ωB97M-V without VV10//ωB97X-D3(BJ) predicts that gaseous Ti(OEt) (name: ethoxotitanium) (remark: not checked against measurements; a ground state's spin is unsure) has a mean static electronic polarizability ⟨α⟩ of 19.2 Å^3.
PBEsol + defect scattering theory gives hafnium at the aluminum position in CuAl2 (#140) (remark: not checked against measurements) an isotropic average of the dilute-limit defect resistivity per at.% of 10.5 μΩ cm per at.%.
transition-state theory on r2SCAN-D4//PBE0-D3(BJ) predicts that the gas-phase reaction SeH(NCO) → Se + HNCO (remark: not checked against measurements; the products need a change of spin) has a log10 of the high-pressure-limit unimolecular rate constant k∞ in s⁻¹ at 200 °C of -5.4, a log10 of the high-pressure-limit unimolecular rate constant k∞ in s⁻¹ at 300 °C of -2.2 and a log10 of the high-pressure-limit unimolecular rate constant k∞ in s⁻¹ at 400 °C of 0.1.
rev-vdW-DF2 gives the fragmentation of surface-bound SiCl2N(CH3)2 into N(CH3)2 and SiCl2 adsorbates on ZrSi2(021) (Si as the terminating layer, unit cell edges c < a < b) a nitrogen-silicon distance in the activated complex (bond being broken) of 2.77 Å, a modulus of the imaginary harmonic frequency of the transition structure on a rigid slab of 141 cm^-1, a transition-state net Bader charge of the adsorbate of -0.93 e and a ΔZPE‡ (forward) of -0.05 eV.
r2SCAN gives rock salt GaN with Ca on 8.33% of the cation sites and Si on 8.33% of the cation sites (stress-free, one quasi-random Ga40Ca4Si4N48 cell) (remark: the same calculation in r2SCAN+rVV10 missed its lab check) an energy difference from the wurtzite phase, E − E_wurtzite of 762.0 meV per formula unit.
PBE0-D3(BJ)//ωB97X-D3(BJ) gives dissociative electron ionisation of an isolated Rh(CO)3 molecule into Rh(CO)2⁺, neutral CO and 2 outgoing electrons (remark: not checked against measurements; a ground state's spin is unsure) a thermochemical onset at 0 K of 9.31 eV.
harmonic transition-state theory on r2SCAN+rVV10//rev-vdW-DF2 gives the reaction Rh(acac)(CO)2* → Rh(CO)2* + acac* on Si-terminated MnP-type RhSi(011) (axes b < a < c) (acac: acetylacetonate) (remark: the same calculation in rev-vdW-DF2 missed its lab check on barriers) a log10 of the forward rate coefficient in s⁻¹ at 200 °C of 10.9, a log10 of the forward rate coefficient in s⁻¹ at 300 °C of 11.3, a log10 of the forward rate coefficient in s⁻¹ at 400 °C of 11.5, a log10 kb (s⁻¹ per site, unit coverages) at 300 °C of 4.2 and a common logarithm of the reaction probability per molecule striking the surface from the gas at 300 °C of 0.0.
r2SCAN predicts that ruthenium at the yttrium position in YAG (Y3Al5O12) (#230) (remark: this charge state isn't settled) has a Q_Bader(Ru), q = +3 of 2.13 e, a Q_Bader(Ru), q = +1 of 1.74 e and a Q_Bader(Ru), q = 0 of 1.50 e.
rev-vdW-DF2 predicts that the reaction Ru(CH2CHCHCH2)(PhEt)(g) + 14/5 N2H4(g) → Ru(s) + 4/5 PhEt(g) + 28/5 HCN(g) + 34/5 H2(g) (PhEt: ethylbenzene) (remark: this method missed its lab check, putting depositions too far uphill) has a ΔE_rxn (electronic) of 5.59 eV, a Gibbs reaction energy at 200 °C, all gases at 1 bar each of -2.60 eV, a Gibbs reaction energy at 300 °C, all gases at 1 bar each of -3.93 eV and a Gibbs reaction energy at 400 °C, all gases at 1 bar each of -5.27 eV.
r2SCAN+rVV10 predicts that the reaction O-H* + Hf(NMe2)4 → O-Hf(NMe2)3* + HNMe2 (Hf(NMe2)4 = tetrakis(dimethylamido)hafnium) at a full inhibitor layer of pyridine (bound by pyridine + H* → C5H6N*; 1.4 per nm²), less one molecule per cell, on non-crystalline TiO2 with 4.1 surface OH groups per square nanometer (cell footprint 1.46 nm²) (remark: not checked against measurements; from a constrained structure, not a true saddle; one patch of a glass that a learned potential made) has a transition-state energy relative to the separated reactants of -2.27 eV, a transition-state energy relative to the adsorbed state of 0.04 eV and a ΔETS = ETS(with inhibitor) − ETS(without inhibitor), best site on each surface of -0.08 eV.
PBEsol predicts that La-substituted wurtzite Al0.75Sc0.25N (16.7% cation-site substitution) ((0001) film, 0% epitaxial strain, one Al28Sc12La8N48 SQS supercell, single-domain state) (remark: not checked against measurements) has a stiffness coefficient C11 of 210 GPa, a stiffness coefficient C12 of 127 GPa, a stiffness coefficient C13 of 114 GPa, a stiffness coefficient C33 of 195 GPa and a stiffness coefficient C44 of 61 GPa.
HSE06 on r2SCAN geometries predicts that an In atom (bonded to 5 O; 2.78 Å from the defect) at interstitial H (charge -1; as a hydroxyl; nearest metals Zn at 2.2 Å, Ga at 2.5 Å, Ga at 2.7 Å, In at 2.8 Å and Ga at 3.0 Å) in amorphous InGaZnO_x (In/Ga/Zn molar ratio 1/3/2) (remark: such values missed their lab check, which had only other elements; a learned potential made the glass; it may ionize in a larger cell; metals trap two of the electrons, and in HSE06 such forms are almost never as stable as charge +1; includes a lasting rearrangement of the glass) has a ¹¹⁵In C_Q of 206 MHz.
DD-PBE0 on r2SCAN geometries gives interstitial Co in borosilicate glass at 4 B : 15 Si (charge state +1, EF at midgap, averaged over the lowest-energy site of each cell) (remark: not checked against measurements; the glass is a bond-switching model) an incorporation energy relative to an isolated Co atom of -1.72 eV.
r2SCAN with spin–orbit coupling + Boltzmann transport with a constant mean free path predicts that Heusler YPd2Pb (r2SCAN-relaxed structure) (remark: the same calculation in r2SCAN missed its lab check; the lattice has imaginary phonons at 295 K in one or more functionals) has an effective carrier density derived from the magnitude of the averaged Hall coefficient at 295 K of 1.94 ×10²² cm⁻³ and a Hall mobility μH at 295 K per nanometer of mean free path of 2.21 cm2/V·s.
r2SCAN predicts that nitrogen at the oxygen position in ZnO (net magnetization 2 μB (q = +3), 1 μB (q = +2)) (remark: one charge is never the lowest (negative U); one charge would lose its carrier to a band; from an extrapolated curve; such barriers missed their lab check, and real ones can be far lower) has an electron capture barrier Eb (classical, CCD, initial charge state q = +3) of 0.02 eV, a Marcus barrier for conduction-band electron capture by the +3 charge state of 0.04 eV and an activation barrier for capture of a hole at charge +2, Marcus model of 0.30 eV.
LDA predicts that Sr-Si co-doped wurtzite AlN with 4.17% Sr and 4.17% Si on the cation sites (zero stress, one Al44Sr2Si2N48 special quasirandom structure (SQS)) has a longitudinal wave velocity along the c axis at constant electric displacement of 10.46 km/s.
ωB97M-V//ωB97X-D3(BJ) gives the gas-phase dissociative electron attachment e⁻ + Zn(CH2Ph)Cl → ZnCl⁻ + CH2Ph (remark: not checked against measurements) a thermochemical onset at 0 K of 0.48 eV.
r2SCAN+rVV10 predicts that the reaction [C4H7O2]* + HfCl4 → Cl* + [C4H7O2]HfCl3 at a full inhibitor layer of butanoic acid (bound by nPrCOOH + OH* → C4H7O2* + H2O; 3.4 per nm²) on amorphous SiO2 with 4.1 OH per nm² (1.45 nm² cell) (remark: not checked against measurements; an unconfirmed saddle; one patch of a glass that a learned potential made; the slab has a lower form) has a transition-state energy relative to the separated reactants of -0.10 eV and a transition-state energy relative to the adsorbed state of 1.55 eV.
r2SCAN molecular dynamics predicts that the oxygen recoil atom in Al2O3 (corundum structure, PKA coordinated by 4 Al, 190-atom supercell, T = 0 K, recoil direction about 3° from [0001] and 49° from the direction to a bonded neighbor, impact parameter 0.3 Å with the O atom 4.3 Å ahead, single trajectory at a PKA energy of 35.7 eV) has a final number of aluminum vacancies (V_Al) of 0.00, a final number of oxygen vacancies (V_O) of 1, a number of surviving interstitials, off-site atoms and antisites of 2, a number of same-species replacements of 0.00 and a final distance of the primary recoil atom from its original lattice site of 3.9 Å.
r2SCAN gives an isolated [111] nanowire with a diameter of 2.11 nm, made of Mo (#229) (longitudinal transport at 300 K, 61 atoms per period) (remark: not checked against measurements; the k-mesh may miscount a channel) a conductance in the ballistic limit of 53.3 G₀, a ballistic conductance per unit area of 1.18 ×10¹⁵ S/m², a Sharvin conductance per unit area relative to the bulk value of 0.980 and a ratio of electrical conductivity to that of the bulk for a common constant relaxation time of 0.695.
r2SCAN+rVV10 gives polar orthorhombic (Pca21) ZrO2 with Mg on 3.12% of the cation sites and compensating vacancies on 1.56% of the O sites (clamped to the polar phase's (001) plane at +1% biaxial strain, in its own lowest orientation, one quasi-random Zr31MgO63 cell) an average Bader charge of Mg of 1.77 e, an average Bader charge of Zr of 2.69 e and an average Bader charge of O of -1.35 e.
rev-vdW-DF2 predicts that the sublimation Al2(dmae)2(Me)4(s) → Al2(dmae)2(Me)4(g) (molecular crystal, space group Pccn, 4 formula units per primitive cell, hypothetical packing copied from the In analogue) (remark: this method missed its lab check on differences between like compounds; this functional's sublimation energies depend on the pseudopotentials) has an electronic energy change on sublimation (no vibrational terms) of 123.7 kJ mol⁻¹, a ΔH_sub(298 K) of 119.0 kJ mol⁻¹, an energy cost of breaking up the lattice into free molecules without geometry relaxation of 126.3 kJ mol⁻¹ and a ΔE_intra (crystal conformation → relaxed gas-phase conformation) of -2.6 kJ mol⁻¹.
rev-vdW-DF2 predicts that the band of the N-C stretch of CH3 bonded to N (mixed with the C-C stretch of CH3 bonded to C; the lower in wavenumber of 2 such; 3 modes per cell) at the reacting site after the step O-H* + Hf(NEtMe)4 → O-Hf(NEtMe)3* + HNEtMe on Si(100)-(2×1), with one OH and one H on each dimer, and every OH on the same side of the row (1.2 nm² cell) (remark: the product may have lower forms) has an intensity-weighted centroid of the harmonic frequencies of 983 cm^-1.
HSE06 predicts that copper at the aluminum position in MgAl2O4 spinel (each chemical potential set to the energy per atom of the pure element) (remark: not checked against measurements) has a formation energy with the Fermi level at midgap of 6.41 eV, a favoured charge state with the Fermi energy at the middle of the band gap of -1 e, a defect formation energy at the valence band maximum (q = +1) of 6.47 eV, a defect formation energy at the valence band maximum (q = 0) of 7.10 eV, a defect formation energy at the valence band maximum (q = -1) of 10.00 eV and a defect formation energy at the valence band maximum (q = -2) of 15.51 eV.
r2SCAN gives CaNiIn2 (#63) (r²SCAN geometry, a < c < b setting) a mean Fermi velocity vF of 6.45 ×10⁵ m/s.
transition-state theory on optB88-vdW//r2SCAN+rVV10 predicts that the reaction WOCl4 → WOCl3* + Cl* at a full inhibitor layer of butanethiol (bound by BuSH → C4H9* + S* + ½ H2; 2.7 per nm²), less one molecule per cell, on W (110), bare (surface cell area 1.48 nm², p = 10 Pa) (remark: not checked against measurements; an unconfirmed saddle; the product can fall back, so it assumes a further step that takes 1 s; with estimated vibrations) has a log10 of the net turnover frequency in s⁻¹ at 250 °C, neglecting competing reactions of 2.5, a log10 of the net turnover frequency in s⁻¹ at 400 °C, neglecting competing reactions of 1.9 and a log10 of the net turnover frequency in s⁻¹ at 550 °C, neglecting competing reactions of 1.6.
PBEsol predicts that Pbcn-phase Hf0.5Zr0.5O2 with Pb substituting 3.12% of the cations, compensated by O vacancies at 1.56% of O sites (zero stress, one Zr16Hf15PbO63 special quasirandom structure (SQS)) (remark: not checked against measurements) has an energy relative to the polar orthorhombic Pca2_1 phase of 90.5 meV per formula unit.
r2SCAN on HSE06 geometries gives a vacancy of Hf in monoclinic HfO2 (P21/c) (charge +1, spin 1/2, about C1 symmetry, nucleus: O with 2 O at 1.41 to 1.43 Å and 1 Hf at 2.68 Å, part of the defect, 3.16 Å from the atom with the most spin) (remark: a lower, rearranged state exists; the state is in doubt; in a test radical the isotropic part was over 25% off the all-electron value) a Fermi contact hyperfine coupling a_iso of ¹⁷O of -3.92 MHz and an electron–nuclear dipolar coupling constant T for ¹⁷O (A∥ = A_iso + 2T) of -1.09 MHz.
r2SCAN-D4//ωB97X-D3(BJ) predicts that the gas-phase dissociative ionization e⁻ + Si(SiMe3)F3 → SiF3⁺ + SiMe3 + 2 e⁻ (remark: not checked against measurements) has a thermochemical onset at 0 K of 12.72 eV.
CCSD(T)//ωB97X-D3(BJ) predicts that the gas-phase dissociative electron attachment e⁻ + AlBr3(C2H4) → AlBr3⁻ + C2H4 (remark: not checked against measurements) has a thermochemical onset at 0 K of -1.05 eV.
r2SCAN+rVV10 gives an unsupported w-AlN(10-10) film (P6_3mc, 6 cation layers) (without adsorbed species) (remark: not checked against measurements) a relative polar displacement (film center/bulk, along P_bulk) of 100 %, a magnitude of the in-plane cation–anion polar displacement at the film center of 0.590 Å and a magnitude of the out-of-plane cation–anion polar displacement at the film center of 0.000 Å.
r2SCAN+rVV10 gives Ga-doped monoclinic ZrO2 (P21/c) with Ga on 12.5% of cation sites and charge-compensating vacancies on 3.12% of O sites (epitaxially strained to the (111) plane of the polar phase at +2% biaxial strain, in its own lowest-energy orientation, single Zr28Ga4O62 SQS) (remark: not checked against measurements) a mean static relative permittivity at constant strain of 21.0, a static κ normal to the film at fixed strain, with the long axis about 55° and the 2-fold axis about 55° off the film normal and the normal in the obtuse angle of 22.1, an ε∞ (mean) of 4.89, a lowest eigenvalue of the clamped static dielectric tensor of 18.8, a middle principal static relative permittivity at fixed strain of 21.9 and a largest principal static dielectric constant at fixed strain of 22.5.